gaseous VO(OiPr)2, name: diisopropoxooxovanadium
functional: binary-encounter-Bethe (BEB) theory on G0W0 levels//ωB97X-D3(BJ)
remark: not checked against measurements
total electron impact ionisation cross-section at 70 eV: 25.8 Å²
total electron impact ionisation cross-section at 100 eV: 25.6 Å²
total electron impact ionisation cross-section at 200 eV: 21.0 Å²
total electron impact ionisation cross-section at 500 eV: 12.7 Å²
total electron impact ionisation cross-section at 1000 eV: 7.77 Å²

gaseous ZrCl2I, name: dichloroiodozirconium
functional: binary-encounter-Bethe (BEB) theory on G0W0 levels//ωB97X-D3(BJ)
remark: not checked against measurements
total electron impact ionisation cross-section at 70 eV: 16.8 Å²
total electron impact ionisation cross-section at 100 eV: 15.7 Å²
total electron impact ionisation cross-section at 200 eV: 11.8 Å²
total electron impact ionisation cross-section at 500 eV: 6.67 Å²
total electron impact ionisation cross-section at 1000 eV: 3.98 Å²

gaseous TiF2Cl, name: chlorodifluorotitanium
functional: binary-encounter-Bethe (BEB) theory on Hartree-Fock orbitals with an ωB97M-V threshold
remark: not checked against measurements
total electron impact ionisation cross-section at 70 eV: 7.46 Å²
total electron impact ionisation cross-section at 100 eV: 7.67 Å²

gaseous Co(EtCp)(OH), name: (ethylcyclopentadienyl)(hydroxo)cobalt
functional: binary-encounter-Bethe (BEB) theory on Hartree-Fock orbitals with an ωB97M-V threshold
remark: not checked against measurements; its ionization threshold is unsure
total electron impact ionisation cross-section at 70 eV: 19.5 Å²
total electron impact ionisation cross-section at 100 eV: 19.5 Å²
total electron impact ionisation cross-section at 200 eV: 16.1 Å²
total electron impact ionisation cross-section at 500 eV: 9.87 Å²
total electron impact ionisation cross-section at 1000 eV: 6.11 Å²

gaseous SeCl(OEt), name: chloro(ethoxo)selenium
functional: binary-encounter-Bethe (BEB) theory on G0W0 levels//ωB97X-D3(BJ)
remark: not checked against measurements
total electron impact ionisation cross-section at 70 eV: 15.0 Å²
total electron impact ionisation cross-section at 100 eV: 14.5 Å²
total electron impact ionisation cross-section at 200 eV: 11.4 Å²
total electron impact ionisation cross-section at 500 eV: 6.62 Å²
total electron impact ionisation cross-section at 1000 eV: 3.99 Å²

gaseous imidazole
functional: binary-encounter-Bethe (BEB) theory on G0W0 levels//ωB97X-D3(BJ)
remark: not checked against measurements
total electron impact ionisation cross-section at 70 eV: 11.0 Å²
total electron impact ionisation cross-section at 100 eV: 10.8 Å²
total electron impact ionisation cross-section at 200 eV: 8.68 Å²
total electron impact ionisation cross-section at 500 eV: 5.15 Å²
total electron impact ionisation cross-section at 1000 eV: 3.13 Å²

gaseous Ti(NCO)(NMe2)3, name: tris(dimethylamido)(isocyanato)titanium
functional: binary-encounter-Bethe (BEB) theory on Hartree-Fock orbitals with an ωB97M-V threshold
remark: not checked against measurements
total electron impact ionisation cross-section at 70 eV: 30.5 Å²
total electron impact ionisation cross-section at 100 eV: 30.2 Å²
total electron impact ionisation cross-section at 200 eV: 24.5 Å²
total electron impact ionisation cross-section at 500 eV: 14.6 Å²
total electron impact ionisation cross-section at 1000 eV: 8.92 Å²

gaseous SiF2(OiPr), name: difluoro(isopropoxo)silicon
functional: binary-encounter-Bethe (BEB) theory on G0W0 levels//ωB97X-D3(BJ)
remark: not checked against measurements
total electron impact ionisation cross-section at 70 eV: 14.3 Å²
total electron impact ionisation cross-section at 100 eV: 14.5 Å²
total electron impact ionisation cross-section at 200 eV: 12.1 Å²
total electron impact ionisation cross-section at 500 eV: 7.45 Å²
total electron impact ionisation cross-section at 1000 eV: 4.60 Å²